Q: What does r2SCAN give for PbCuAsO4 (P-1)?
A: The ρ_calc is 6.34 g/cm^3, the energy relative to competing phases is 1 meV atom⁻¹ and the cohesive energy per atom is 4.22 eV/atom.

Q: What does r2SCAN+rVV10 give for trigonal CdAlBr4 (P-3, no. 147)?
A: The magnetic moment is 0.0 Bohr magnetons per atom.

Q: What does HSE06 give for double perovskite Na2LiAlH6?
A: The calculated minimum direct energy gap is 3.90 eV.

Q: What does r2SCAN with independent particles and HSE06's gap give for NbO(PO4) (P4/n)?
A: The independent-particle electronic dielectric constant is 3.71, the νd is 31.9, the spread in the absorption edge across light polarizations is 0.01 eV and the α(589 nm) is 0.00 per μm.

Q: What does r2SCAN give for WC-type ZrSe?
A: The ρ_calc is 7.02 g/cm^3, the energy relative to competing phases is -141 meV atom⁻¹, the cohesive energy per atom is 5.66 eV/atom and the total DOS at the Fermi energy is 0.08 per eV per atom.

Task: estimate the r2SCAN+rVV10 result for Nb2OCl7 (Fmm2).
Answer: magnetic moment 0.0 Bohr magnetons per atom

Q: What does HSE06+D3 give for cubic antiperovskite Na3OCl?
A: The magnetic moment is 0.0 Bohr magnetons per atom.

Q: What does r2SCAN give for pyroxene-type BiGaO3?
A: The r2SCAN BTE coherent share of κ_lat at 300 K is 16 %, the lattice thermal conductivity anisotropy ratio κ_max/κ_min at 300 K (BTE, r2SCAN) is 2.24, the lattice contribution to the thermal conductivity along the least conducting axis at 300 K, calculated by solving the BTE with the r²SCAN functional is 1.76 W/(m·K), the mean fractional phonon linewidth at T = 300 K from r²SCAN Boltzmann transport calculations is 2.8 %, the lattice thermal conductivity along the most conductive direction at 300 K (BTE, r2SCAN) is 3.96 W/(m·K) and the mean free path above which phonons carry half of the heat at 300 K (Boltzmann transport, r²SCAN) is 11.0 nm.